Computed values

With LDA, we obtain for Ni2TiZrSi4 (No. 6) a lattice constant a of 5.052 Å, a lattice constant b of 3.779 Å, a lattice constant c of 5.523 Å, a density of 5.808 g/cm³, a mean distance to the nearest neighbour of 2.404 Å and a β of the conventional cell of 90.34 °.

Calculations on ZnMn2CdTe4 (No. 160) (+1.6% strain along [11-20], no Poisson relaxation) with PW91 (remark: doubtful) yield a mean electron effective mass of 0.08 m_e.

Calculations on MnNaAsO4 (No. 62) with LDA (remark: not the ground state; doubtful: it includes the strain energy of another functional's geometry) yield a formation energy of -1.7 eV/atom.

With PET-OMAD-S (machine-learned potential), we obtain for rock-salt LiCl (Fm-3m) (-1% biaxial strain in the (110) plane) a lowest optical phonon at the zone centre (negative if imaginary) of 199.9 cm⁻¹.